1. tetragonal Sr$_{4}$CaAu$_{2}$O$_{8}$ (space group I4/mmm, No. 139): r2SCAN low-frequency dielectric constant 19.2
2. cubic NaLi$_{2}$Sb (space group Fm$\bar{3}$m, No. 225): r2SCAN low-frequency dielectric constant 15.3
3. orthorhombic rhodium phosphate (space group Imma, No. 74): r2SCAN low-frequency dielectric constant 6.8
4. orthorhombic Ba$_{3}$Sb$_{2}$O (space group Pbam, No. 55): r²SCAN and r²SCAN+rVV10 low-frequency dielectric constant 16.1
5. orthorhombic Ca$_{2}$PdO$_{4}$ (space group Pbam, No. 55): r2SCAN low-frequency dielectric constant 12.3
6. RbV5S8 (space group Cm): r²SCAN+U and HSE06 low-frequency dielectric constant 14.3
7. monoclinic ZnVO(SeO$_{3}$)$_{2}$ (space group P2$_{1}$/c, No. 14): r²SCAN+U and HSE06 low-frequency dielectric constant 7.6
8. NiC4O4·4H2O (space group C2/c): r²SCAN+U+rVV10 and HSE06 low-frequency dielectric constant 5.3
9. rhombohedral Sr$_{7}$CaRh$_{2}$O$_{12}$ (space group R32, No. 155): PBEsol+U low-frequency dielectric constant 16.7
10. theta-alumina: r2SCAN low-frequency dielectric constant 8.3; vs experiment: Al2O3 (corundum, R-3c): static permittivity 9.8 (substrate ceramic)
11. orthorhombic cadmium uranate (space group Cmmm, No. 65): r2SCAN low-frequency dielectric constant 14.1
12. monoclinic TlV$_{5}$S$_{8}$ (space group Cm, No. 8): r²SCAN and PBEsol+U low-frequency dielectric constant 29.9
13. tetragonal CaZrV$_{2}$O$_{8}$ (space group I$\bar{4}$m2, No. 119): r2SCAN low-frequency dielectric constant 15.5
14. rhombohedral Ag$_{6}$ZnF$_{8}$ (space group R$\bar{3}$, No. 148): r2SCAN low-frequency dielectric constant 11.7
15. tetragonal K$_{2}$UGeO$_{6}$ (space group P4$_{2}$/m, No. 84): r2SCAN low-frequency dielectric constant 16.0
16. CdMoO2(PO4) (space group P21/c): r²SCAN+U and HSE06 low-frequency dielectric constant 10.0